Relaxed structures from a DFT study of these cases:
- a 2-atom Re cluster on β-Si3N4(10-10) with 4.5 NH2 and 4.5 NH per nm²
- a single Re adatom on β-Si3N4(10-10) with 4.5 NH2 and 4.5 NH per nm²
- a 3-atom Re cluster on β-Si3N4(10-10) with 4.5 NH2 and 4.5 NH per nm²
- a 4-atom Re cluster on β-Si3N4(10-10) with 4.5 NH2 and 4.5 NH per nm²
- a 5-atom Re cluster on β-Si3N4(10-10) with 4.5 NH2 and 4.5 NH per nm²
- a 6-atom Re cluster on β-Si3N4(10-10) with 4.5 NH2 and 4.5 NH per nm²

They can include metastable forms and reference structures, such as a clean host or a free molecule. Learned potentials proposed many of the starting structures, and made any amorphous part.

A slab (H30N54Re3Si36, net moment 3 μB), relaxed in r2SCAN+rVV10 with the first 48 atoms held:
123
Lattice="11.5584 0 0 -1.5723 11.451 0 0 0 27.6" pbc="T T F"
H 10.956 0.417 2
H 8.768 2.326 2
H 6.58 4.234 2
H 4.391 6.142 2
H 2.203 8.051 2
H 0.014 9.96 2
H 4.838 0.961 3.159
H 2.649 2.87 3.159
H 0.461 4.778 3.159
H 9.831 6.686 3.159
H 7.642 8.595 3.159
H 5.454 10.504 3.159
Si 10.872 0.317 3.477
Si 8.683 2.225 3.477
Si 6.495 4.134 3.477
Si 4.306 6.042 3.477
Si 2.118 7.951 3.477
Si -0.071 9.859 3.477
N 5.232 0.477 3.956
N 9.247 0.663 3.975
N 3.044 2.386 3.956
N 7.058 2.571 3.975
N 0.855 4.294 3.956
N 4.87 4.48 3.975
N 10.225 6.203 3.956
N 2.681 6.388 3.975
N 8.037 8.111 3.956
N 0.493 8.297 3.975
N 5.848 10.02 3.956
N 9.863 10.205 3.975
N 0.355 1.511 4.179
N 9.725 3.42 4.179
N 7.536 5.328 4.179
N 5.348 7.237 4.179
N 3.159 9.145 4.179
N 0.971 11.054 4.179
Si 1.998 1.186 4.629
Si -0.19 3.095 4.629
Si 9.18 5.004 4.629
Si 6.991 6.912 4.629
Si 4.803 8.82 4.629
Si 2.614 10.729 4.629
Si 6.138 1.516 4.997
Si 3.95 3.425 4.997
Si 1.761 5.333 4.997
Si -0.427 7.242 4.997
Si 8.943 9.15 4.997
Si 6.754 11.059 4.997
N 5.066 2.502 5.947
N 2.881 4.418 5.94
N 0.694 6.327 5.941
N 10.057 8.233 5.947
N 7.261 0.602 5.957
N 7.873 10.15 5.957
N -0.093 3.175 6.348
N 2.107 1.271 6.351
N 9.281 5.096 6.352
N 7.103 7.005 6.36
N 4.912 8.909 6.363
N 2.728 10.825 6.36
Si 3.239 0.371 7.313
Si 1.054 2.279 7.295
Si 10.419 4.191 7.294
Si 8.23 6.095 7.314
Si 6.047 8.004 7.316
Si 3.856 9.916 7.316
Si 7.391 0.745 7.689
Si 5.192 2.643 7.671
Si 2.999 4.534 7.664
Si 0.804 6.448 7.665
Si 10.187 8.363 7.672
Si 8.007 10.284 7.689
N 4.642 4.226 8.128
N 0.273 8.032 8.133
N 9.034 0.416 8.204
N 6.832 2.326 8.153
N 2.45 6.12 8.158
N 9.649 9.942 8.155
N 4.155 1.437 8.284
N 1.965 3.334 8.266
N -0.241 5.256 8.272
N 9.142 7.162 8.301
N 6.963 9.071 8.293
N 4.781 10.978 8.283
N 0.157 1.246 8.362
N 9.512 3.168 8.359
N 7.333 5.077 8.4
N 5.147 6.971 8.402
N 2.95 8.889 8.401
N 0.774 10.798 8.402
Si 10.103 1.624 8.837
Si 3.511 7.315 8.823
Si 7.889 3.496 8.855
Si 5.693 5.38 8.853
Si 1.297 9.216 8.854
Si -0.871 11.134 8.854
H 9.417 6.771 9.192
H 7.137 8.757 9.237
H 3.904 1.484 9.261
H 1.736 3.395 9.275
H -0.08 4.982 9.259
H 4.782 10.803 9.277
N 5.535 5.106 10.54
N 1.07 9.014 10.543
N 10.199 1.722 10.606
N 7.863 3.238 10.565
N 3.319 7.09 10.583
N -1.119 11.058 10.565
H 4.687 4.724 10.946
H 0.763 8.136 10.949
H 10.55 0.836 10.981
H 9.278 1.948 10.99
H 6.936 3.315 10.963
H 4.195 6.851 11.037
H 2.919 7.913 11.023
H -0.943 10.141 10.953
H 0.991 0.285 11.101
H 8.486 3.846 11.093
Re 1.85 5.392 11.064
Re 0.089 3.361 11.189
H 6.143 5.515 11.233
H 1.373 9.678 11.237
Re 0.951 4.524 12.849

A slab (H30N54Re3Si36, net moment 3 μB), relaxed in r2SCAN+rVV10 with the first 48 atoms held:
123
Lattice="11.5584 0 0 -1.5723 11.451 0 0 0 27.6" pbc="T T F"
H 10.956 0.417 2
H 8.768 2.326 2
H 6.58 4.234 2
H 4.391 6.142 2
H 2.203 8.051 2
H 0.014 9.96 2
H 4.838 0.961 3.159
H 2.649 2.87 3.159
H 0.461 4.778 3.159
H 9.831 6.686 3.159
H 7.642 8.595 3.159
H 5.454 10.504 3.159
Si 10.872 0.317 3.477
Si 8.683 2.225 3.477
Si 6.495 4.134 3.477
Si 4.306 6.042 3.477
Si 2.118 7.951 3.477
Si -0.071 9.859 3.477
N 5.232 0.477 3.956
N 9.247 0.663 3.975
N 3.044 2.386 3.956
N 7.058 2.571 3.975
N 0.855 4.294 3.956
N 4.87 4.48 3.975
N 10.225 6.203 3.956
N 2.681 6.388 3.975
N 8.037 8.111 3.956
N 0.493 8.297 3.975
N 5.848 10.02 3.956
N 9.863 10.205 3.975
N 0.355 1.511 4.179
N 9.725 3.42 4.179
N 7.536 5.328 4.179
N 5.348 7.237 4.179
N 3.159 9.145 4.179
N 0.971 11.054 4.179
Si 1.998 1.186 4.629
Si -0.19 3.095 4.629
Si 9.18 5.004 4.629
Si 6.991 6.912 4.629
Si 4.803 8.82 4.629
Si 2.614 10.729 4.629
Si 6.138 1.516 4.997
Si 3.95 3.425 4.997
Si 1.761 5.333 4.997
Si -0.427 7.242 4.997
Si 8.943 9.15 4.997
Si 6.754 11.059 4.997
N 7.253 0.6 5.947
N 0.688 6.318 5.945
N 10.062 8.235 5.939
N 7.874 10.145 5.942
N 5.068 2.516 5.957
N 2.884 4.419 5.957
N 7.089 6.991 6.348
N 2.11 1.274 6.362
N -0.074 3.191 6.36
N 9.291 5.09 6.35
N 4.906 8.913 6.353
N 2.726 10.821 6.361
Si 3.241 0.368 7.316
Si 1.053 2.28 7.314
Si 10.423 4.19 7.311
Si 8.237 6.096 7.294
Si 6.043 8.007 7.296
Si 3.852 9.909 7.314
Si 7.381 0.726 7.672
Si 5.199 2.648 7.687
Si 3.012 4.56 7.688
Si 0.817 6.461 7.669
Si 10.181 8.35 7.662
Si 7.985 10.263 7.667
N 9.024 0.396 8.145
N 2.456 6.142 8.15
N 0.266 8.043 8.122
N 6.841 2.304 8.152
N 4.656 4.23 8.202
N 9.631 9.934 8.156
N 4.158 1.433 8.295
N 1.978 3.34 8.283
N -0.219 5.254 8.28
N 9.146 7.151 8.264
N 6.94 9.071 8.277
N 4.764 10.976 8.304
N 0.144 1.248 8.39
N 9.527 3.165 8.397
N 7.34 5.06 8.361
N 5.136 6.983 8.36
N 2.955 8.892 8.401
N 0.77 10.787 8.404
Si 10.056 1.586 8.849
Si 7.881 3.496 8.846
Si 5.725 5.438 8.835
Si -0.866 11.127 8.823
Si 3.512 7.312 8.855
Si 1.315 9.194 8.855
H 4.378 1.083 9.217
H 5.07 10.559 9.174
H 2.037 3.117 9.266
H -0.433 5.27 9.267
H 8.903 7.225 9.27
H 7.106 8.795 9.264
N 1.159 8.907 10.54
N 9.906 1.391 10.553
N 7.622 3.402 10.555
N 5.817 5.538 10.603
N 3.484 7.056 10.566
N -1.077 10.909 10.58
H 7.679 2.475 10.95
H 0.279 8.586 10.938
H 0.024 0.275 10.975
H 9.4 0.617 10.962
H 6.167 4.653 10.978
H 4.893 5.764 10.983
H 2.555 7.152 10.957
H 8.165 4.044 11.127
H 4.109 7.665 11.089
Re 9.057 9.178 11.058
H -0.205 10.74 11.069
H 10.022 2.158 11.195
Re 7.281 7.165 11.176
H 1.741 9.362 11.227
Re 8.332 8.153 12.841

A slab (H30N54Re3Si36, net moment 3 μB), relaxed in r2SCAN+rVV10 with the first 48 atoms held:
123
Lattice="11.5584 0 0 -1.5723 11.451 0 0 0 27.6" pbc="T T F"
H 10.956 0.417 2
H 8.768 2.326 2
H 6.58 4.234 2
H 4.391 6.142 2
H 2.203 8.051 2
H 0.014 9.96 2
H 4.838 0.961 3.159
H 2.649 2.87 3.159
H 0.461 4.778 3.159
H 9.831 6.686 3.159
H 7.642 8.595 3.159
H 5.454 10.504 3.159
Si 10.872 0.317 3.477
Si 8.683 2.225 3.477
Si 6.495 4.134 3.477
Si 4.306 6.042 3.477
Si 2.118 7.951 3.477
Si -0.071 9.859 3.477
N 5.232 0.477 3.956
N 9.247 0.663 3.975
N 3.044 2.386 3.956
N 7.058 2.571 3.975
N 0.855 4.294 3.956
N 4.87 4.48 3.975
N 10.225 6.203 3.956
N 2.681 6.388 3.975
N 8.037 8.111 3.956
N 0.493 8.297 3.975
N 5.848 10.02 3.956
N 9.863 10.205 3.975
N 0.355 1.511 4.179
N 9.725 3.42 4.179
N 7.536 5.328 4.179
N 5.348 7.237 4.179
N 3.159 9.145 4.179
N 0.971 11.054 4.179
Si 1.998 1.186 4.629
Si -0.19 3.095 4.629
Si 9.18 5.004 4.629
Si 6.991 6.912 4.629
Si 4.803 8.82 4.629
Si 2.614 10.729 4.629
Si 6.138 1.516 4.997
Si 3.95 3.425 4.997
Si 1.761 5.333 4.997
Si -0.427 7.242 4.997
Si 8.943 9.15 4.997
Si 6.754 11.059 4.997
N 5.066 2.499 5.947
N 2.879 4.418 5.941
N 0.691 6.327 5.943
N 10.059 8.235 5.946
N 7.262 0.6 5.956
N 7.872 10.149 5.956
N 2.105 1.266 6.347
N -0.089 3.179 6.348
N 9.288 5.099 6.354
N 7.102 7.006 6.361
N 4.914 8.912 6.364
N 2.729 10.828 6.361
Si 3.239 0.373 7.313
Si 1.052 2.272 7.287
Si 10.422 4.191 7.299
Si 8.228 6.093 7.313
Si 6.044 8.003 7.318
Si 3.856 9.916 7.315
Si 7.39 0.742 7.687
Si 5.188 2.638 7.674
Si 3.003 4.533 7.665
Si 0.802 6.445 7.667
Si 10.181 8.359 7.671
Si 8.003 10.281 7.687
N 6.832 2.321 8.148
N 4.645 4.223 8.124
N 2.449 6.122 8.147
N 0.265 8.027 8.148
N 9.034 0.414 8.198
N 9.643 9.935 8.152
N 4.15 1.433 8.298
N 1.976 3.321 8.251
N -0.239 5.253 8.289
N 9.144 7.154 8.307
N 6.967 9.065 8.291
N 4.781 10.977 8.28
N 0.155 1.24 8.353
N 9.512 3.166 8.361
N 7.33 5.072 8.393
N 5.144 6.971 8.406
N 2.948 8.886 8.398
N 0.764 10.795 8.386
Si 10.104 1.621 8.831
Si 7.885 3.494 8.847
Si 3.509 7.309 8.827
Si 1.299 9.221 8.84
Si -0.877 11.128 8.845
Si 5.692 5.377 8.859
H 9.494 6.704 9.144
H 3.791 1.591 9.232
H 0.004 4.91 9.24
H 7.155 8.741 9.229
H 1.886 3.235 9.27
H 4.671 10.898 9.28
N 5.538 5.093 10.541
N 10.171 1.721 10.605
N 7.847 3.248 10.564
N 3.287 7.083 10.586
N 1.172 9.011 10.557
N -1.132 11.056 10.551
H 6.904 3.338 10.927
H 4.643 4.772 10.921
H 0.472 8.377 10.916
H 10.499 0.832 10.99
H 9.238 1.964 10.96
Re 1.977 5.278 11.031
H 2.776 7.889 10.963
H -1.093 10.15 10.992
H 0.943 0.297 11.106
H 8.424 3.913 11.075
H 4.158 6.949 11.088
Re 0.124 3.265 11.184
H 6.098 5.573 11.23
H 1.258 9.821 11.154
Re 2.137 3.358 12.058

A slab (H30N54Re3Si36, net moment 1 μB), relaxed in r2SCAN+rVV10 with the first 48 atoms held:
123
Lattice="11.5584 0 0 -1.5723 11.451 0 0 0 27.6" pbc="T T F"
H 10.956 0.417 2
H 8.768 2.326 2
H 6.58 4.234 2
H 4.391 6.142 2
H 2.203 8.051 2
H 0.014 9.96 2
H 4.838 0.961 3.159
H 2.649 2.87 3.159
H 0.461 4.778 3.159
H 9.831 6.686 3.159
H 7.642 8.595 3.159
H 5.454 10.504 3.159
Si 10.872 0.317 3.477
Si 8.683 2.225 3.477
Si 6.495 4.134 3.477
Si 4.306 6.042 3.477
Si 2.118 7.951 3.477
Si -0.071 9.859 3.477
N 5.232 0.477 3.956
N 9.247 0.663 3.975
N 3.044 2.386 3.956
N 7.058 2.571 3.975
N 0.855 4.294 3.956
N 4.87 4.48 3.975
N 10.225 6.203 3.956
N 2.681 6.388 3.975
N 8.037 8.111 3.956
N 0.493 8.297 3.975
N 5.848 10.02 3.956
N 9.863 10.205 3.975
N 0.355 1.511 4.179
N 9.725 3.42 4.179
N 7.536 5.328 4.179
N 5.348 7.237 4.179
N 3.159 9.145 4.179
N 0.971 11.054 4.179
Si 1.998 1.186 4.629
Si -0.19 3.095 4.629
Si 9.18 5.004 4.629
Si 6.991 6.912 4.629
Si 4.803 8.82 4.629
Si 2.614 10.729 4.629
Si 6.138 1.516 4.997
Si 3.95 3.425 4.997
Si 1.761 5.333 4.997
Si -0.427 7.242 4.997
Si 8.943 9.15 4.997
Si 6.754 11.059 4.997
N 7.255 0.592 5.939
N 7.875 10.144 5.933
N 5.058 2.502 5.952
N 2.878 4.413 5.953
N 0.686 6.329 5.951
N 10.061 8.23 5.952
N 2.702 10.83 6.344
N 2.085 1.266 6.359
N -0.096 3.171 6.36
N 9.289 5.085 6.358
N 7.119 7.018 6.361
N 4.945 8.944 6.354
Si 3.214 0.363 7.311
Si 1.016 2.252 7.321
Si 10.391 4.151 7.321
Si 8.217 6.063 7.312
Si 6.029 7.992 7.301
Si 3.822 9.895 7.266
Si 8.024 10.283 7.643
Si 7.366 0.727 7.662
Si 5.185 2.627 7.685
Si 3.001 4.524 7.687
Si 0.799 6.438 7.68
Si 10.181 8.352 7.68
N 8.998 0.367 8.136
N 6.824 2.287 8.124
N 9.637 9.934 8.124
N 4.636 4.194 8.2
N 2.432 6.097 8.153
N 0.241 8.012 8.214
N 2.873 8.829 8.225
N 4.152 1.404 8.289
N 1.941 3.323 8.291
N -0.264 5.244 8.292
N 5.109 6.941 8.306
N 9.099 7.167 8.303
N 6.985 9.052 8.341
N 4.759 10.93 8.273
N 0.12 1.241 8.414
N 9.498 3.135 8.408
N 7.317 5.041 8.372
N 0.741 10.794 8.394
Si 3.495 7.317 8.769
Si 1.312 9.23 8.834
Si 10.029 1.555 8.908
Si 7.845 3.466 8.874
Si 5.688 5.407 8.878
H 7.592 8.432 8.888
Si -0.901 11.113 8.876
H 2.096 3.028 9.245
H -0.057 4.911 9.222
H 9.338 6.81 9.219
H 4.289 11.168 9.183
H 4.185 1.201 9.283
Re 5.94 10.006 10.096
N 7.48 3.315 10.539
N 3.317 7.266 10.529
N 9.778 1.284 10.551
N 5.505 5.515 10.582
N 1.456 9.198 10.606
N -1.007 10.801 10.564
H 2.415 6.898 10.831
H 9.117 0.556 10.86
H 7.446 2.358 10.876
H 4.019 6.597 10.886
H 9.642 10.449 10.856
H 5.942 6.344 11.006
H 1.071 8.354 11.026
H 0.841 9.932 10.96
H 5.792 4.686 11.089
Re 3.82 9.296 11.118
H 0.785 0.131 11.171
H 7.992 3.883 11.201
H 10.143 1.84 11.306
Re 5.829 9.208 12.156

A slab (H30N54Re3Si36, net moment 3 μB), relaxed in r2SCAN+rVV10 with the first 48 atoms held:
123
Lattice="11.5584 0 0 -1.5723 11.451 0 0 0 27.6" pbc="T T F"
H 10.956 0.417 2
H 8.768 2.326 2
H 6.58 4.234 2
H 4.391 6.142 2
H 2.203 8.051 2
H 0.014 9.96 2
H 4.838 0.961 3.159
H 2.649 2.87 3.159
H 0.461 4.778 3.159
H 9.831 6.686 3.159
H 7.642 8.595 3.159
H 5.454 10.504 3.159
Si 10.872 0.317 3.477
Si 8.683 2.225 3.477
Si 6.495 4.134 3.477
Si 4.306 6.042 3.477
Si 2.118 7.951 3.477
Si -0.071 9.859 3.477
N 5.232 0.477 3.956
N 9.247 0.663 3.975
N 3.044 2.386 3.956
N 7.058 2.571 3.975
N 0.855 4.294 3.956
N 4.87 4.48 3.975
N 10.225 6.203 3.956
N 2.681 6.388 3.975
N 8.037 8.111 3.956
N 0.493 8.297 3.975
N 5.848 10.02 3.956
N 9.863 10.205 3.975
N 0.355 1.511 4.179
N 9.725 3.42 4.179
N 7.536 5.328 4.179
N 5.348 7.237 4.179
N 3.159 9.145 4.179
N 0.971 11.054 4.179
Si 1.998 1.186 4.629
Si -0.19 3.095 4.629
Si 9.18 5.004 4.629
Si 6.991 6.912 4.629
Si 4.803 8.82 4.629
Si 2.614 10.729 4.629
Si 6.138 1.516 4.997
Si 3.95 3.425 4.997
Si 1.761 5.333 4.997
Si -0.427 7.242 4.997
Si 8.943 9.15 4.997
Si 6.754 11.059 4.997
N 5.066 2.502 5.946
N 2.881 4.418 5.94
N 0.694 6.327 5.94
N 10.057 8.233 5.946
N 7.261 0.602 5.956
N 7.873 10.15 5.957
N -0.093 3.175 6.348
N 2.108 1.273 6.352
N 9.282 5.097 6.353
N 7.104 7.006 6.361
N 4.913 8.91 6.363
N 2.729 10.826 6.361
Si 3.24 0.372 7.315
Si 1.055 2.28 7.296
Si 10.42 4.192 7.295
Si 8.232 6.096 7.315
Si 6.047 8.005 7.316
Si 3.857 9.917 7.316
Si 7.391 0.745 7.687
Si 5.193 2.643 7.67
Si 2.998 4.533 7.664
Si 0.803 6.448 7.665
Si 10.188 8.364 7.671
Si 8.007 10.284 7.688
N 6.833 2.327 8.15
N 4.642 4.226 8.126
N 0.273 8.033 8.13
N 9.034 0.416 8.2
N 2.449 6.118 8.161
N 9.65 9.944 8.153
N 4.156 1.438 8.285
N 1.964 3.335 8.269
N -0.241 5.257 8.273
N 9.144 7.163 8.302
N 6.965 9.07 8.293
N 4.782 10.979 8.282
N 0.158 1.247 8.364
N 9.513 3.168 8.361
N 7.333 5.077 8.401
N 5.147 6.971 8.401
N 2.95 8.889 8.401
N 0.774 10.799 8.403
Si 10.102 1.623 8.835
Si 3.511 7.316 8.822
Si 7.889 3.497 8.855
Si 5.693 5.379 8.851
Si 1.297 9.216 8.853
Si -0.871 11.135 8.854
H 9.435 6.76 9.184
H 7.154 8.745 9.231
H 3.884 1.506 9.255
H 1.713 3.419 9.276
H -0.063 4.97 9.258
H 4.781 10.807 9.276
N 5.537 5.102 10.54
N 1.061 9.015 10.543
N 10.195 1.717 10.604
N 7.861 3.236 10.566
N 3.322 7.091 10.582
N -1.119 11.058 10.566
H 4.679 4.74 10.945
H 0.789 8.125 10.949
H 10.547 0.83 10.976
H 9.272 1.942 10.986
H 6.933 3.322 10.961
Re 1.84 5.392 11.045
H 4.2 6.855 11.033
H 2.928 7.918 11.021
H -0.928 10.142 10.952
H 0.986 0.29 11.1
H 8.488 3.839 11.094
Re 0.083 3.36 11.166
H 6.141 5.522 11.228
H 1.384 9.674 11.233
Re 0.902 4.551 12.827

A slab (H30N54Re3Si36, net moment 1 μB), relaxed in r2SCAN+rVV10 with the first 48 atoms held:
123
Lattice="11.5584 0 0 -1.5723 11.451 0 0 0 27.6" pbc="T T F"
H 10.956 0.417 2
H 8.768 2.326 2
H 6.58 4.234 2
H 4.391 6.142 2
H 2.203 8.051 2
H 0.014 9.96 2
H 4.838 0.961 3.159
H 2.649 2.87 3.159
H 0.461 4.778 3.159
H 9.831 6.686 3.159
H 7.642 8.595 3.159
H 5.454 10.504 3.159
Si 10.872 0.317 3.477
Si 8.683 2.225 3.477
Si 6.495 4.134 3.477
Si 4.306 6.042 3.477
Si 2.118 7.951 3.477
Si -0.071 9.859 3.477
N 5.232 0.477 3.956
N 9.247 0.663 3.975
N 3.044 2.386 3.956
N 7.058 2.571 3.975
N 0.855 4.294 3.956
N 4.87 4.48 3.975
N 10.225 6.203 3.956
N 2.681 6.388 3.975
N 8.037 8.111 3.956
N 0.493 8.297 3.975
N 5.848 10.02 3.956
N 9.863 10.205 3.975
N 0.355 1.511 4.179
N 9.725 3.42 4.179
N 7.536 5.328 4.179
N 5.348 7.237 4.179
N 3.159 9.145 4.179
N 0.971 11.054 4.179
Si 1.998 1.186 4.629
Si -0.19 3.095 4.629
Si 9.18 5.004 4.629
Si 6.991 6.912 4.629
Si 4.803 8.82 4.629
Si 2.614 10.729 4.629
Si 6.138 1.516 4.997
Si 3.95 3.425 4.997
Si 1.761 5.333 4.997
Si -0.427 7.242 4.997
Si 8.943 9.15 4.997
Si 6.754 11.059 4.997
N 7.248 0.595 5.945
N 0.686 6.319 5.939
N 10.056 8.219 5.926
N 7.862 10.14 5.925
N 5.068 2.51 5.953
N 2.877 4.417 5.951
N 2.09 1.258 6.359
N -0.082 3.15 6.37
N 9.312 5.104 6.363
N 7.142 7.044 6.369
N 4.93 8.932 6.365
N 2.72 10.819 6.355
Si 3.21 0.344 7.317
Si 1.028 2.216 7.347
Si 10.422 4.163 7.31
Si 8.245 6.098 7.313
Si 6.051 8.001 7.312
Si 3.842 9.91 7.309
Si 10.217 8.396 7.634
Si 8.035 10.333 7.633
Si 7.378 0.752 7.663
Si 5.183 2.647 7.683
Si 2.996 4.537 7.68
Si 0.816 6.453 7.656
N 9.666 9.977 7.997
N 9.025 0.444 8.091
N 0.28 8.032 8.108
N 6.822 2.314 8.172
N 4.632 4.224 8.175
N 2.438 6.118 8.156
N 4.152 1.422 8.278
N 1.94 3.334 8.296
N 7.334 5.06 8.349
N -0.248 5.262 8.304
N 9.162 7.181 8.326
N 6.981 9.093 8.338
N 4.804 10.95 8.297
N 9.53 3.148 8.392
N 5.136 6.975 8.359
N 2.952 8.88 8.387
N 0.775 10.791 8.408
N 0.173 1.219 8.492
Si 7.897 3.495 8.846
Si 3.504 7.298 8.841
Si 1.302 9.226 8.821
Si 10.094 1.565 8.855
Si 5.711 5.405 8.861
H 6.289 9.601 8.897
H 9.685 6.636 9.008
H 0.106 4.818 9.142
Si -0.885 11.041 9.105
H 2.106 3.034 9.247
H 4.469 11.085 9.242
H 4.028 1.34 9.277
Re 8.411 8.871 10.095
N 3.441 7.021 10.539
N 1.072 9.024 10.548
N 9.894 1.444 10.611
N 7.847 3.307 10.57
N 5.704 5.184 10.568
H 0.841 8.085 10.848
H 9.034 1.952 10.893
H 6.909 3.471 10.929
H 8.442 3.984 11.042
H 4.803 5.424 10.967
H 6.403 5.754 11.039
H 2.562 6.804 10.979
H 10.688 1.861 11.096
H 4.012 7.595 11.146
H 1.799 9.391 11.153
Re 8.47 10.802 11.23
Re -1.014 9.962 11.278
N -0.161 9.525 12.991
H 0.728 9.077 13.175
H -0.625 9.726 13.865

A slab (H30N54Re3Si36, net moment 3 μB), relaxed in PBEsol with the first 48 atoms held:
123
Lattice="11.5584 0 0 -1.5723 11.451 0 0 0 27.6" pbc="T T F"
H 10.956 0.417 2
H 8.768 2.326 2
H 6.58 4.234 2
H 4.391 6.142 2
H 2.203 8.051 2
H 0.014 9.96 2
H 4.838 0.961 3.159
H 2.649 2.87 3.159
H 0.461 4.778 3.159
H 9.831 6.686 3.159
H 7.642 8.595 3.159
H 5.454 10.504 3.159
Si 10.872 0.317 3.477
Si 8.683 2.225 3.477
Si 6.495 4.134 3.477
Si 4.306 6.042 3.477
Si 2.118 7.951 3.477
Si -0.071 9.859 3.477
N 5.232 0.477 3.956
N 9.247 0.663 3.975
N 3.044 2.386 3.956
N 7.058 2.571 3.975
N 0.855 4.294 3.956
N 4.87 4.48 3.975
N 10.225 6.203 3.956
N 2.681 6.388 3.975
N 8.037 8.111 3.956
N 0.493 8.297 3.975
N 5.848 10.02 3.956
N 9.863 10.205 3.975
N 0.355 1.511 4.179
N 9.725 3.42 4.179
N 7.536 5.328 4.179
N 5.348 7.237 4.179
N 3.159 9.145 4.179
N 0.971 11.054 4.179
Si 1.998 1.186 4.629
Si -0.19 3.095 4.629
Si 9.18 5.004 4.629
Si 6.991 6.912 4.629
Si 4.803 8.82 4.629
Si 2.614 10.729 4.629
Si 6.138 1.516 4.997
Si 3.95 3.425 4.997
Si 1.761 5.333 4.997
Si -0.427 7.242 4.997
Si 8.943 9.15 4.997
Si 6.754 11.059 4.997
N 2.881 4.421 5.947
N 7.263 0.603 5.964
N 5.066 2.499 5.953
N 0.692 6.33 5.951
N 10.064 8.242 5.952
N 7.877 10.155 5.963
N 2.111 1.265 6.35
N -0.083 3.185 6.353
N 9.295 5.106 6.361
N 7.106 7.008 6.368
N 4.919 8.91 6.37
N 2.736 10.828 6.366
Si 3.251 0.382 7.323
Si 1.065 2.28 7.294
Si 10.435 4.204 7.311
Si 8.238 6.104 7.327
Si 6.054 8.011 7.334
Si 3.868 9.923 7.327
Si 7.402 0.752 7.699
Si 5.201 2.649 7.683
Si 3.014 4.539 7.679
Si 0.807 6.451 7.681
Si 10.188 8.368 7.683
Si 8.011 10.29 7.699
N 4.662 4.239 8.129
N 9.047 0.426 8.215
N 6.845 2.333 8.166
N 2.455 6.129 8.164
N 0.275 8.037 8.164
N 9.653 9.945 8.173
N 4.165 1.44 8.312
N 1.986 3.324 8.268
N -0.239 5.264 8.327
N 9.154 7.16 8.341
N 6.984 9.065 8.321
N 4.8 10.977 8.301
N 0.168 1.249 8.368
N 9.523 3.179 8.378
N 7.343 5.088 8.423
N 5.159 6.984 8.443
N 2.963 8.897 8.427
N 0.778 10.809 8.416
Si 10.119 1.636 8.855
Si 7.898 3.507 8.875
Si 5.701 5.385 8.893
Si 3.518 7.314 8.856
Si 1.311 9.231 8.866
Si -0.867 11.14 8.876
H 9.61 6.631 9.09
H 7.296 8.643 9.197
H 3.855 1.544 9.28
H 1.876 3.248 9.304
H 0.059 4.878 9.269
H 4.797 10.8 9.303
N 10.178 1.748 10.637
N 7.87 3.265 10.602
N 5.532 5.069 10.578
N 3.251 7.076 10.613
N 1.186 9.013 10.594
N -1.133 11.095 10.589
H 4.594 4.773 10.925
H 0.468 8.374 10.939
H 10.506 0.84 11.016
H 9.223 2.016 10.969
H 6.915 3.412 10.955
Re 2.002 5.245 10.957
H 2.687 7.885 10.96
H 0.931 0.377 11.128
H 8.469 3.939 11.094
H 4.118 6.971 11.149
H -1.084 10.192 11.056
Re 0.132 3.264 11.171
H 1.247 9.842 11.185
H 6.06 5.586 11.279
Re 2.148 3.347 12.031
